First-principles data

Within transition-state theory on optB88-vdW//r2SCAN+rVV10, (cyclopentadienyl)tris(dimethylamido)hafnium adsorbed on a full inhibitor layer of acetic acid (bound by AcOH → C2H3O2* + ½ H2; 7.4 per nm²) on clean W(110) (simulation cell cross-section 1.48 nm²) (remark: not checked against measurements; with estimated vibrations) is found to have a lg(k_des/s⁻¹), molecular desorption, T = 150 °C of 11.1 and a lg(k_des/s⁻¹), molecular desorption, T = 250 °C of 12.6.
H2 adsorbed on a full inhibitor layer of trimethoxy(propyl)silane (bound by Si(nPr)(OMe)3 + H* → SiC5H13O2* + CH4O; 2.5 per nm²) on a-HfO2 with a surface OH coverage of 6.7 per nm² (simulation cell cross-section 1.19 nm²) was studied in transition-state theory on HSE06-D3(BJ)//r2SCAN+rVV10 (remark: r2SCAN+rVV10 missed its lab check on layers' densities and losses; one patch of a glass that a learned potential made; the reference surface relaxed to a lower form), where its lg(k_des/s⁻¹), molecular desorption, T = 150 °C equals 11.9, its lg(k_des/s⁻¹), molecular desorption, T = 250 °C equals 11.9, its lg(k_des/s⁻¹), molecular desorption, T = 350 °C equals 11.8 and its lg(k_des/s⁻¹), molecular desorption, T = 450 °C equals 11.8.
Dicarbonyl(cyclopentadienyl)(ethyl)ruthenium adsorbed on a full inhibitor layer of butanethiol (bound by BuSH → C4H9S* + ½ H2; 5.7 per nm²), less one molecule per cell, on clean Ru(0001) (simulation cell cross-section 1.57 nm²) was studied in transition-state theory on r2SCAN+rVV10 (remark: not checked against measurements; with estimated vibrations), where its lg(k_des/s⁻¹), molecular desorption, T = 150 °C equals 12.1.
Dicarbonyl(methylcyclopentadienyl)(nitrosyl)molybdenum adsorbed on Si(100)-2×1:H, with a single H on every dimer atom (simulation cell cross-section 1.18 nm²) was studied in transition-state theory on r2SCAN+rVV10 (remark: not checked against measurements), where its lg(k_des/s⁻¹), molecular desorption, T = 150 °C equals 12.2.
Within transition-state theory on r2SCAN+rVV10, Mo(CO)6 adsorbed on Si0.5Ge0.5(100)(2×1) at 1 ML H coverage (one H on each dimer atom) (simulation cell cross-section 1.22 nm²) (remark: not checked against measurements; one random arrangement of the alloy) is found to have a lg(k_des/s⁻¹), molecular desorption, T = 150 °C of 12.8.
Within transition-state theory on optB88-vdW//r2SCAN+rVV10, tetrakis(dimethylamido)hafnium adsorbed on a full inhibitor layer of pyridine (bound by pyridine → C5H4N* + ½ H2; 4.7 per nm²) on clean Cu(111) (simulation cell cross-section 1.48 nm²) (remark: not checked against measurements; with estimated vibrations) is found to have a lg(k_des/s⁻¹), molecular desorption, T = 150 °C of 10.7 and a lg(k_des/s⁻¹), molecular desorption, T = 250 °C of 12.3.
HfCl4 adsorbed on a full inhibitor layer of trimethoxy(propyl)silane (bound by Si(nPr)(OMe)3 + H* → SiC5H13O2* + CH4O; 2.3 per nm²) on hydroxylated monoclinic ZrO2(-111), with 4.5 bridging OH per nm² (1.33 nm² cell) was studied in transition-state theory on ωB97M-V//r2SCAN+rVV10 (remark: not checked against measurements; with estimated vibrations), where its lg(k_des/s⁻¹), molecular desorption, T = 150 °C equals 12.5.
Methoxo(methyl)bis(methylcyclopentadienyl)hafnium adsorbed on a full inhibitor layer of trimethoxy(propyl)silane (bound by Si(nPr)(OMe)3 + H* → SiC5H13O2* + CH4O; 2.8 per nm²) on a-SiO2 with a surface OH coverage of 4.1 per nm² (simulation cell cross-section 1.45 nm²) was studied in transition-state theory on rev-vdW-DF2//r2SCAN+rVV10 (remark: not checked against measurements; one patch of a glass that a learned potential made; the slab has a lower form; with estimated vibrations), where its lg(k_des/s⁻¹), molecular desorption, T = 150 °C equals 12.3.
Within transition-state theory on rev-vdW-DF2//r2SCAN+rVV10, a full inhibitor layer of octylphosphonic acid (bound by OctPO3H2 → OctPO3H2*) on amorphous Al2O3 with 7.2 OH per nm² (1.11 nm² cell, 4.5 molecules per nm²) (remark: r2SCAN+rVV10 missed its lab check on layers' densities and losses; one patch of a glass that a learned potential made; some protons have moved; the slab has a lower form) is found to have a lg(k_des/s⁻¹), molecular desorption, T = 150 °C of 1.7, a lg(k_des/s⁻¹), molecular desorption, T = 250 °C of 5.7, a lg(k_des/s⁻¹), molecular desorption, T = 350 °C of 8.4 and a lg(k_des/s⁻¹), molecular desorption, T = 450 °C of 10.4.
Within transition-state theory on r2SCAN+rVV10, tricarbonyl(trimethylenemethane)ruthenium adsorbed on a full inhibitor layer of 3-hexyne (bound by hexyne + H* → C6H11*; 2.8 per nm²) on Cu2O(100) surface bearing 5.6 bridging OH groups per nm², representing the native oxide of copper (simulation cell cross-section 1.43 nm²) (remark: not checked against measurements; with estimated vibrations) is found to have a lg(k_des/s⁻¹), molecular desorption, T = 150 °C of 12.6.
Within transition-state theory on optB88-vdW//r2SCAN+rVV10, H2 adsorbed on wurtzite CoO(0001) with 5.7 bridging OH per nm² (a model of cobalt's native oxide) (1.40 nm² cell) (remark: not checked against measurements; this method nearly closes the oxide's gap) is found to have a lg(k_des/s⁻¹), molecular desorption, T = 350 °C of 13.1 and a lg(k_des/s⁻¹), molecular desorption, T = 450 °C of 13.1.
Within transition-state theory on r2SCAN+rVV10, tricarbonyl(trimethylenemethane)ruthenium adsorbed on a full inhibitor layer of HCOOH (bound by HCOOH → CHO2* + ½ H2; 5.6 per nm²) on TiN (100), bare (simulation cell cross-section 1.78 nm²) (remark: not checked against measurements; with estimated vibrations) is found to have a lg(k_des/s⁻¹), molecular desorption, T = 150 °C of 12.1.
Within transition-state theory on rev-vdW-DF2//r2SCAN+rVV10, tricarbonyl(trimethylenemethane)ruthenium adsorbed on a full inhibitor layer of butanethiol (bound by BuSH + OH* → C4H9S* + H2O; 3.8 per nm²), less one molecule per cell, on disordered RuO2 layer on Ru(0001), with 3.8 OH per nm² (a model of ruthenium's native oxide) (simulation cell cross-section 1.57 nm²) (remark: not checked against measurements; its electronic state is in doubt; one patch of a glass that a learned potential made; the reference layer relaxed to a lower form; with estimated vibrations) is found to have a lg(k_des/s⁻¹), molecular desorption, T = 150 °C of 12.9.
Within transition-state theory on rev-vdW-DF2//r2SCAN+rVV10, triethylaluminium adsorbed on a full inhibitor layer of butanethiol (bound by BuSH → C4H9S* + ½ H2; 5.9 per nm²), less one molecule per cell, on clean Mo(110) (simulation cell cross-section 1.54 nm²) (remark: not checked against measurements; with estimated vibrations) is found to have a lg(k_des/s⁻¹), molecular desorption, T = 150 °C of 12.5.
Tricarbonyl(trimethylenemethane)ruthenium adsorbed on a full inhibitor layer of butyltrihydroxysilane (bound by Si(nBu)(OH)3 + NH2* → SiC4H11O3* + NH3; 3.4 per nm²) on amorphous Si3N4 with 4.3 NH2 and 4.3 NH per nm² (1.16 nm² cell) was studied in transition-state theory on optB88-vdW//r2SCAN+rVV10 (remark: not checked against measurements; one patch of a glass that a learned potential made; the slab has a lower form; with estimated vibrations), where its lg(k_des/s⁻¹), molecular desorption, T = 150 °C equals 10.2, its lg(k_des/s⁻¹), molecular desorption, T = 250 °C equals 11.7 and its lg(k_des/s⁻¹), molecular desorption, T = 350 °C equals 12.6.
Within transition-state theory on optB88-vdW//r2SCAN+rVV10, HfCl4 adsorbed on a full inhibitor layer of acetylacetone (enol) (bound by Hacac → C5H7O2* + H*; 2.6 per nm²) on clean C54-TiSi2(001) surface (simulation cell cross-section 1.57 nm²) (remark: not checked against measurements; the slab has a lower form; with estimated vibrations) is found to have a lg(k_des/s⁻¹), molecular desorption, T = 150 °C of 12.0.